| Formula | Symmetry | System | Functional | Remark | Result |
|---|---|---|---|---|---|
| beta-Si3N4 | P63/m | Mg on Si's site next to a vacancy of N, charge -1, Cs symmetry, local vibrational mode: the highest of 2, mostly of atoms other than the defect's Mg | r2SCAN | - | fractional contribution to the mode's kinetic energy from the larger contributor of 2 nitrogen atoms 1.94 Å from the defect's magnesium 0.42; fraction of the mode's kinetic energy on an N atom 1.94 Å from the defect's Mg (smaller fraction of 2 such atoms) 0.31 |
| Si | - | defect pair of a substitutional N impurity and a substitutional Pt impurity, charge +1, C3v symmetry, local vibrational mode: the only one, 2-fold degenerate | r2SCAN | - | fraction of the mode's kinetic energy localized on the defect's N atom 0.74; fraction of the mode's kinetic energy on a Si atom 1.90 Å from the defect's N atom (largest fraction among 3 such atoms) 0.07; 2nd highest kinetic energy distribution (KED) fraction among the 3 silicon atoms 1.90 Å from the defect's nitrogen 0.07; squared amplitude of the normalised mass-weighted eigenvector on a Si atom 1.90 Å from the defect N, 3rd largest of 3 such values 0.07 |
| alpha-Al2O3 | - | defect pair of an interstitial H atom and an O interstitial, charge -1, C1 symmetry, local vibrational mode: the 4th highest of 5 | r2SCAN | - | mode kinetic energy fraction on O at 2.14 Å from the defect's O 0.49; fraction of the mode's kinetic energy localized on the defect's O atom 0.18; fraction of the mode's kinetic energy localized on the defect's H atom 0.14; fraction of the mode's kinetic energy on a nearby Al atom 0.07 |
| monoclinic HfO2 | P21/c | vacancy of Hf next to interstitial H, charge -1, at a 3-fold site of O, C1 symmetry, local vibrational mode: the 3rd highest of 3, shared by the defect's O and H | r2SCAN | the structure may be metastable in r2SCAN; the structure changed as it relaxed | fraction of the mode's kinetic energy localized on the defect's H atom 0.50; fraction of the mode's kinetic energy localized on the defect's O atom 0.21; mode kinetic energy fraction on O at 1.47 Å from the defect's O 0.18; mode kinetic energy fraction on O at 0.97 Å from the defect's H 0.07 |
| molybdenite (MoS2) | P6_3/mmc, #194 | defect pair of an O dopant on a S site and a W dopant on a Mo site, 2H polytype, at the measured lattice, charge 0, Cs symmetry, local vibrational mode: the 2nd highest of 3 | r2SCAN | may lie within the host's longitudinal optical band | fraction of the mode's kinetic energy localized on the defect's O atom 0.88; mode KE fraction on one Mo at 2.08 Å from defect O (higher of 2 values) 0.03; squared amplitude of the normalised mass-weighted eigenvector on a Mo atom 2.08 Å from the defect O, smaller of 2 such values 0.03; polar angle θ of the displacement relative to c (defect O) 83 deg |
| Ga1 N1 | - | defect pair of a N vacancy and an interstitial H atom, charge 0, Cs symmetry, local vibrational mode: the 3rd highest of 3, a bend or wag of H across its bonds to Ga and Ga | r2SCAN | - | fraction of the mode's kinetic energy localized on the defect's H atom 0.67; fraction of the mode's kinetic energy on a nearby N atom (largest contribution among 4 such atoms) 0.12; normalized kinetic energy distribution (KED) weight of the N atom contributing 2nd most to the mode out of 4 nearby 0.11; normalised kinetic energy distribution (KED) weight of the N atom contributing 3rd most to the mode out of 4 nearby 0.03; squared amplitude of the normalised mass-weighted eigenvector on a nearby N atom (4th largest value among 4 such atoms) 0.03; polar angle θ of the displacement relative to c (defect H) 8 deg |
| α-quartz SiO2 | - | defect pair of a C dopant on a Si site and a Ge dopant on a Si site, charge +1, C1 symmetry, local vibrational mode: the highest of 2 | r2SCAN | - | fraction of the mode's kinetic energy localized on the defect's C atom 0.67; fractional contribution to the mode's kinetic energy from the larger contributor of 2 oxygen atoms 1.28 Å from the defect's carbon 0.21; fraction of the mode's kinetic energy on an O atom 1.28 Å from the defect's C (smaller fraction of 2 such atoms) 0.06; polar angle θ of the displacement relative to c (defect C) 52 deg |
| bixbyite In2O3 | Ia-3, #206 | interstitial N atom, charge +3, C2 symmetry, local vibrational mode: the highest of 3 | r2SCAN | - | fraction of the mode's kinetic energy localized on the defect's N atom 0.54; fractional contribution to the mode's kinetic energy from the larger contributor of 2 oxygen atoms 1.27 Å from the defect's nitrogen 0.23; fraction of the mode's kinetic energy on an O atom 1.27 Å from the defect's N (smaller fraction of 2 such atoms) 0.23; vibration angle of the defect's N atom from a ⟨100⟩ direction 0 deg |
| 4H-SiC | - | defect pair of a C-on-Si antisite and a Ge dopant on a Si site, 4H polytype, charge 0, Cs symmetry, local vibrational mode: the highest of 4, mostly of atoms other than the defect's C, in a phonon gap | r2SCAN | - | squared amplitude of the mode's normalized mass-weighted eigenvector on one C atom 1.69 Å from the defect's C 0.21; squared amplitude of the mode's normalized mass-weighted eigenvector on one C atom 1.66 Å from the defect's C 0.16; fraction of the mode's kinetic energy on one C atom 1.68 Å from the defect C (larger fraction of 2 such atoms) 0.14; mode localisation by kinetic energy fraction on the more weakly participating of 2 C neighbours 1.68 Å from the defect's C 0.13 |
| MgO | Fm-3m | B on Mg's site next to interstitial H, charge 0, C3v symmetry, local vibrational mode: the 3rd highest of 4 | r2SCAN | - | fraction of the mode's kinetic energy localized on the defect's B atom 0.65; KE(O)/KE(mode) for O at 1.56 Å from defect B (maximum over 3 such atoms) 0.09; mode kinetic energy fraction on O at 1.56 Å from the defect B atom (2nd highest value among 3 such neighbors) 0.09; fractional contribution to the mode's kinetic energy from the 3rd largest contributor of 3 oxygen atoms 1.56 Å from the defect's boron 0.09; fraction of the mode's kinetic energy localized on the defect's H atom 0.05; vibration angle of the defect's B atom from a ⟨111⟩ direction 1 deg |
| In1 P1 | - | defect pair of a C dopant on a P site and an interstitial H atom, charge 0, C3v symmetry, local vibrational mode: the highest of 4, mainly a stretch of C-H | r2SCAN | - | fraction of the mode's kinetic energy localized on the defect's H atom 0.93; fraction of the mode's kinetic energy localized on the defect's C atom 0.07; vibration angle of the defect's H atom from a ⟨111⟩ direction 0 deg |
| Ge | - | defect pair of an interstitial H atom and an interstitial O atom, at the measured lattice, charge +1, C2 symmetry, local vibrational mode: the 4th highest of 5 | r2SCAN | - | fraction of the mode's kinetic energy localized on the defect's O atom 0.60; mode KE fraction on one Ge at 1.90 Å from defect O (higher of 2 values) 0.17; squared amplitude of the normalised mass-weighted eigenvector on a Ge atom 1.90 Å from the defect O, smaller of 2 such values 0.17; fraction of the mode's kinetic energy localized on the defect's H atom 0.04; vibration angle of the defect's O atom from a ⟨110⟩ direction 0 deg |
| monoclinic ZrO2 | P21/c | Al on Zr's site next to interstitial H, charge -2, C1 symmetry, local vibrational mode: the 2nd highest of 3 | r2SCAN | - | fraction of the mode's kinetic energy localized on the defect's H atom 0.97; mode kinetic energy fraction on O at 1.88 Å from the defect's Al 0.02 |
| zinc-blende SiGe | F-43m | P on Ge's site next to interstitial H, an ordered alloy, charge 0, C3v symmetry, local vibrational mode: the 2nd highest of 4, a bend or wag of H across its bond to Si, 2-fold degenerate | r2SCAN | - | fraction of the mode's kinetic energy localized on the defect's H atom 0.99 |
| 2H-WSe2 | P6_3/mmc, #194 | defect pair of an interstitial H atom and an interstitial H atom, 2H polytype, at the measured lattice, charge 0, Ci but nearly C2h symmetry, local vibrational mode: the highest of 5, mainly a stretch of H-H | r2SCAN | - | mode kinetic energy fraction on one of the two defect H atoms 0.50; fraction of the mode's kinetic energy on the other of the two defect H atoms 0.50; angle between the c axis and the displacement of the other of the two H atoms in the defect 86 deg |
| As1 Ga1 | - | defect pair of a Si dopant on an As site and an interstitial H atom, charge 0, nearly C3v symmetry, local vibrational mode: the 6th highest of 6, shared by the defect's H and Si | r2SCAN | - | squared amplitude of the normalised mass-weighted eigenvector on a Ga atom 2.37 Å from the defect Si, 3rd largest of 3 such values 0.03; normalized kinetic energy distribution (KED) weight of the As atom contributing 2nd most to the mode out of 3 nearby 0.03; normalised kinetic energy distribution (KED) weight of the As atom contributing 3rd most to the mode out of 3 nearby 0.02; vibration angle of the defect's H atom from a ⟨111⟩ direction 23 deg |